Calculated properties

Compound & Space group & Theory & Result \\
\hline
SbC2H5Cl2 & P-1 & r²SCAN+rVV10 & formation energy per atom -0.39 eV atom⁻¹ \\
BeH2 & I-42d & diffusion Monte Carlo on cohesion (with LDA's fixed nodes) & cohesive energy E_coh from diffusion quantum Monte Carlo 2.79 eV atom⁻¹ \\
Fe4O3F5 & Cmcm & r²SCAN+U & largest atom-resolved magnetic moment 3.93 μ_B; magnetic polarization J 0.09 T; energy of the lowest non-ferromagnetic order relative to the ferromagnetic state -156 meV per magnetic atom \\
Mn3ReN4 & Cmcm & r²SCAN & cell volume per atom 10.2 A^3/atom \\